Calculated properties

When Li₅Au₆Sn (space group Immm, orthorhombic) is calculated with DFT-r2SCAN, the principal component of the electric field gradient at the tin site is 2.24 ×10²¹ V/m² and the EFG asymmetry (Sn) is 0.18.